First-principles data

K3In2Te4 in P1 / r2SCAN+rVV10 / shear modulus: 6 GPa / Young's modulus: 16 GPa
(11-20) Sr3NiPtO6 surface in R-3c / r2SCAN / ionization potential: 2.81 eV
SrCu3O4 in Cmmm / r2SCAN / volume: 13.3 Å³ per atom
La2MnVO6 in P2_1/c / r2SCAN / calculated band gap: 0.13 eV
(011) Ca2Pd2Sb surface in Fdd2 / r2SCAN / surface energy: 0.79 J/m²
Ta3Cu2 in I4/mmm, (110) surface / r2SCAN+rVV10 / work function: 4.87 eV
Ba6ZnHf(BO3)6 in R-3 / HSE06 / calculated band gap: 6.15 eV
Ga2SeS2 in I4_1md / r2SCAN+rVV10 / shear modulus: 23 GPa / Young's modulus: 56 GPa
InAsTe3 in R3m / the study of doping limits (r2SCAN+rVV10, against HSE06's band edges) / n-type doping limit below the conduction-band bottom: 0.33 eV
La3Si in P4_2/n / PBEsol / bulk modulus: 46 GPa
CuAl35As36 in P-3m1 / PBEsol / shear modulus: 36 GPa / Young's modulus: 95 GPa
Rh2Sn in Pnma / r2SCAN / density: 11.42 g/cm³ / energy above competing phases: -12 meV/atom / cohesive energy: 5.09 eV/atom / states at Fermi level: 0.55 per eV per atom
CdI2-type MnI2, scheme: MBD-FI, parts: layers / HSE06+MBD-FI (on r2SCAN+rVV10's structures) / exfoliation energy in HSE06+MBD-FI: 10.6 meV/Å²
MgZn2P2 in P-3m1 / HSE06 / calculated band gap: 1.25 eV
BaSrMgSi2O7 in P2_1 / r2SCAN / density: 3.98 g/cm³ / energy above competing phases: 1 meV/atom / cohesive energy: 6.13 eV/atom
Y2TiN3 in Immm / r2SCAN / density: 5.81 g/cm³ / energy above competing phases: 156 meV/atom / cohesive energy: 6.35 eV/atom / states at Fermi level: 0.26 per eV per atom